the Ga(CH3)3 + PH3 → Ga(CH3)2(PH2) + CH4 TS (protolysis, gas phase) (on the singlet surface) was studied in ωB97X-D3(BJ), where its bond-breaking Ga···C distance equals 2.16 Å, its Ga–C Mayer BO (bond being broken) equals 0.61, its bond-breaking H···P distance equals 1.78 Å, its H–P Mayer BO (bond being broken) equals 0.45, its bond-forming Ga···P distance equals 2.53 Å and its Mayer bond order of the forming Ga-P bond equals 0.48.